At the DFT-PBEsol level, a neutral Ti vacancy (site 2 of 3) in HfTi3VN5 [Cm] (30-atom cell) shows a mean density of states in a window of roughly ±0.4 eV centred on EF of 0.390 states/eV per atom, a spin polarization near the Fermi level of 6.20 %, a cell spin magnetic moment of 1.035 Bohr magnetons and a largest atomic spin magnetic moment of 0.307 Bohr magnetons. According to vdW-DF2, v_Al⁰ (site 4 of 6) in NiAgCu₂Al₆ [#8] (simulation box of 30 atoms) has a mean density of states in a window of roughly ±0.4 eV centred on EF of 0.236 states/eV per atom. At the HISS level, Pb_Ge (site 1 of 2) in Pd₂Ge [#157] (site fraction 1/9) shows a mean density of states in a window of roughly ±0.4 eV centred on EF of 0.173 states/eV per atom. According to DFT-PBEsol, Si₆CSn₄Ge [#1] has a mean density of states in a window of roughly ±0.4 eV centred on EF of 0.110 states/eV per atom and a ΔH_mix relative to Si₆CGe₅ (C2) and Si₆CSn₅ (C2) of 21.48 meV atom⁻¹. According to BEEF-vdW, Nb substituting for Ta in TaMoAs4 [Cm] (1 in 6) has a mean density of states in a window of roughly ±0.4 eV centred on EF of 0.456 states/eV per atom. According to r2SCAN+rVV10, Nb_Te⁰ (site 2 of 4) in NbW₃Se₄Te₄ [#6] (simulation box of 24 atoms) has a mean density of states in a window of roughly ±0.4 eV centred on EF of 0.382 states/eV per atom. At the DFT-PBEsol level, AgAu₇Sn₈Sb₈ [#1] (remark: doubtful) shows a mean density of states in a window of roughly ±0.4 eV centred on EF of 0.324 states/eV per atom. At the optB86b-vdW level, Mn₄N₃ [#139] shows a mean density of states in a window of roughly ±0.4 eV centred on EF of 0.569 states/eV per atom, a spin polarization near the Fermi level of 33.87 % and a largest atomic spin magnetic moment of 3.120 Bohr magnetons.